LuTiO3Cl in C2/m, +1.6% biaxial strain in the (010) plane; PBE; d_max from Lu to its first coordination shell: 2.449 Å; relative change in the (010) interplanar spacing: -1.080 %
monoclinic La2 Lu1 O6 Y1 in Pm, (100) plane strained biaxially by -1.6%; PBE; d_max from Lu to its first coordination shell: 2.659 Å; relative change in the (100) interplanar spacing: 1.776 %
monoclinic lutetium tantalate (LuTaO4) in P2/c, (001) plane strained biaxially by +1.5%; PBE; d_max from Lu to its first coordination shell: 2.329 Å; relative change in the (001) interplanar spacing: -1.107 %
orthorhombic lanthanum lutetium oxide (LaLuO3) in Pnma, uniaxially strained by +1.5% along [010]; PBE; d_max from Lu to its first coordination shell: 2.261 Å; mean transverse normal strain: -0.393 %